| Compound | Space group | Method | Remark | Mean electron effective mass [m_e] |
|---|---|---|---|---|
| Fr2KBiH2F4 | I4/mmm, no. 139 | HSE06 | - | 0.71 |
| Ra2YAsO6 | Fm-3m, no. 225 | PBEsol | doubtful | 0.40 |
| Sr5Sb2OTe | P4/mmm, no. 123 | PBEsol | - | 0.21 |
| AsSeBr | P63mc | rMS-RPBEl | - | 0.47 |
| AuH4WNS4 | I-4, no. 82 | LDA | - | 3.02 |
| Zn2Ga2O5 | R3m, no. 160 | PBEsol | - | 0.19 |
| Rb2Ca2SbBi | P4mm, no. 99 | rev-vdW-DF2 | - | 0.18 |
| Li5PS | P4/mmm, no. 123 | SOGGA | - | 0.50 |